monoclinic BaPt2Sb2(110) slab in C2/m, 4.8 Å thick
functional: HSE06
remark: doubtful: it includes the strain energy of another functional's geometry
surface formation energy: 0.54 J/m2

trigonal RbAgSiF6 in P312, neutral O interstitial, simulation box of 27 atoms
functional: HSE06
calculated largest eigenvalue gap in the neighborhood of the Fermi level: 3.115 eV
calculated HOMO-LUMO gap: 1.754 eV
net magnetic moment of the simulation cell (spin only): 2 μB
highest spin moment of any atom: 1.022 μB

cubic CrIr7 in Fm-3m, Cr-site Ni, 1 out of 4
functional: SevenNet-0 (machine-learned potential)
energy of substitution: 1.21 eV

Ba6PdAu2Ag in R3, neutral Pd-on-Au antisite (7-fold site), 30-atom cell
functional: GGA-PBEsol
D(E) averaged from about 0.4 eV below to about 0.4 eV above EF: 0.675 states/eV per atom

Ag2HgSnS2Se2 in C2, Cl substituting for Se, 1 in 8
functional: r²SCAN
unit cell dimension a: 13.37 Å
length of lattice vector b: 5.961 Å
lattice constant c: 5.992 Å
avg. dopant–NN distance (4 neighbors): 3.032 Å
ΔV/V (per-atom volumes): 1.873 %

monoclinic Sr2CaV2O8 in Cm
functional: vdW-DF3-opt2
remark: doubtful: it includes the strain energy of another functional's geometry
energy of mixing ΔE_mix (reference states: Ca3V2O8 and Sr3V2O8, both in space group C2/m): 5.783 meV per atom

tetragonal NbSiSb in P4/nmm
functional: HSE06
D(E) averaged from about 0.4 eV below to about 0.4 eV above EF: 0.150 states/eV per atom

triclinic MgAu8Al2 in P-1, Al-site Ga, 1 out of 6
functional: GGA-PBEsol
energy of substitution: 0.65 eV